Simulation summary

- adsorbed HCOOH → adsorbed HCOO + adsorbed H on Rh(111) bearing 2.5 Me-amd ligands per nm², 1.57 nm² cell, Me-amd: N,N'-dimethylacetamidinate: rev-vdW-DF2 O–H distance in the transition state, breaking bond 1.38 Å, ν‡ (magnitude of the imaginary frequency, fixed slab) 974 cm^-1, net atomic Bader charges summed over the adsorbate in the transition state -0.39 e, ZPE correction to E$_{a}$,fwd -0.19 eV
- (111) superlattice composed of the perovskites BaTiO$_{3}$ and BaSnO$_{3}$, 1 and 1 cation planes in turn, stress-free, space group Fm-3m: r2SCAN+rVV10 (remark: not checked against measurements) fractional contribution of oxygen to the valence band edge 0.99, Ti weight at the conduction band minimum (CBM) 0.90, O weight at the conduction band minimum (CBM) 0.07